SnF4(001), top Sn atom (originally bonded to 6 F) carrying 3 C2H5 (the surface has 3 F fewer), 1.65 nm^2 surface supercell / r2SCAN+rVV10 (remark: a state may be metastable) / atomic charge of Sn from Bader analysis: 1.69 e / Σq_Bader over the ligands: -0.75 e / outward displacement of the Sn atom: 2.55 Å / shortest Sn-surface bond distance, d_min: 2.24 Å / number of remaining Sn–surface bonds: 1